Calculated properties

With a mean-field microkinetic model on optB88-vdW//rev-vdW-DF2 (worse than guessing on published processes), we obtain for thermal ALD of ruthenium on a Ru(0001) surface from Ru(hfac)2(CO)2 (hfac = hexafluoroacetylacetonate) followed by H2O (doses: 10 Pa for 2 s then 100 Pa for 10 s, with 5 s purges, hfac: hexafluoroacetylacetonate) (remark: this model missed its lab check; the model has no sink for the precursor's carbon, so any that stays limits growth; no growth of Ru, with solid C favoured; that may be false, as this functional puts deposition too far uphill) a net Ru growth per cycle at 100 °C of 0.00 atoms/nm² and a net Ru growth per cycle at 200 °C of 0.078 atoms/nm².